Computed values

TiMnCoSn (No. 216) (-1.5% (001) biaxial strain) was studied in DFT-LDA, where its mean density of states in a window of roughly ±0.2 eV centred on EF equals 0.296 states/eV per atom, its Fermi velocity averaged over the Fermi surface equals 1.700 10⁵ m/s, its E_strained − E_unstrained equals 7.759 meV atom⁻¹ and its half-trace of the in-plane stress tensor (compression negative) equals -5.884 GPa.
Within rev-vdW-DF2, ZrPt2S2Se4 (No. 156) ([11-20], [1-100] shear strain component = +3%) is found to have a mean density of states in a window of roughly ±0.2 eV centred on EF of 0.125 states/eV per atom.
Within r2SCAN meta-GGA, V3W5 (No. 229) (fixed Nb3W5 cell) is found to have a mean density of states in a window of roughly ±0.2 eV centred on EF of 0.712 states/eV per atom.
Within r2SCAN+rVV10, Mo2Ti3Mn (No. 166) (fixed Ta2Ti3Mn cell) is found to have a mean density of states in a window of roughly ±0.2 eV centred on EF of 0.951 states/eV per atom.